DFT results

| compound | case | theory | remark | result |
|---|---|---|---|---|
| reaction Rh(acac)3* → Rh(CH3C(O)CHC(CH2)O)(acac)2* + H* on Rh(111) precovered with 0.6 acac per nm² | 1.57 nm² cell, acac: acetylacetonate | harmonic transition-state theory on r²SCAN+rVV10//rev-vdW-DF2 | the same calculation in rev-vdW-DF2 missed its lab check on clean surfaces' barriers; any barrier to entering the layer is left out; the slab's lower magnetic state isn't used; may be too fast, as any rise to the separated fragments isn't counted | decadic logarithm of the reactive sticking coefficient at 300 °C in the absence of blocking by the layer 0.0 |
| reaction Co(acac)2* → Co(CH3C(O)CHC(CH2)O)(acac)* + H* on Al/Co-terminated CoAl(110) | acac: acetylacetonate | harmonic transition-state theory on rev-vdW-DF2 | this method missed its lab check on barriers | common logarithm of the reaction probability per molecule striking the surface from the gas at 300 °C 0.0 |
| the reaction BH3* → BH2* + H* on Ru(0001) precovered with 11.8 F per nm² | 1.02 nm² cell | harmonic transition-state theory on RPBE//rev-vdW-DF2 | the barrier may be too high, as the path starts above the reactants' lowest state; any barrier to entering the layer is left out | decadic logarithm of the reactive sticking coefficient at 300 °C in the absence of blocking by the layer -11.2 |
| reaction Ti(CH3)2Cp2* → Ti(cyclo[CCHCHCHCH])(CH3)2(Cp)* + H* on Al-terminated Al3Ti(110) precovered with 2.7 CH3CH(CH2)CH3 per nm² | in-plane cell area 1.87 nm² | harmonic transition-state theory on r²SCAN+rVV10//rev-vdW-DF2 | the same calculation in rev-vdW-DF2 missed its lab check on clean surfaces' barriers; the barrier may be too high, as the path starts above the reactants' lowest state; may be too fast, as any rise to the separated fragments isn't counted | decadic logarithm of the reactive sticking coefficient at 300 °C in the absence of blocking by the layer -11.6 |